DFT results

* LaRhY in P21/c, no. 14: r²SCAN resistivity–mean free path product along the worst axis 37.3 ×10⁻¹⁶ Ω m²
* YZnGa in P-6m2: r²SCAN resistivity–mean free path product along the worst axis 15.3 ×10⁻¹⁶ Ω m²